Computed values

We ran r2SCAN on the Mn-Ni-Al compound MnNiAl2 (space group I4/mmm) and found that its volume is 13 Å³ per atom.

We ran r²SCAN+U on SrMg4Fe3P16O48 (space group P-1) and found that its volume is 12 Å³ per atom.

When Ti5CoSb2 (titanium cobalt antimonide) (space group I4/mcm) is calculated with r2SCAN, the volume is 17 Å³ per atom.

When Sr2GaSi (strontium gallium silicide) (space group Amm2) is calculated with r²SCAN+rVV10, the volume is 29 Å³ per atom.